Formula & Symmetry & Theory & Volume at 300 K with vibrations by r2SCAN+U [Å³ per atom] \\
\hline
nickel manganese oxide Ni$_2$Mn$_3$O$_8$ & C2/m & r2SCAN+U, at 300 K with vibrations & 10.08 \\